[r²SCAN] Mg-Cd-In compound Mg6CdIn in P-6m2: 4d-projected local density of states at the Fermi level per eV per cadmium atom = 0.007, 5s-projected local density of states at the Fermi level per eV per indium atom = 0.092, 5p-projected local density of states at the Fermi level per eV per indium atom = 0.46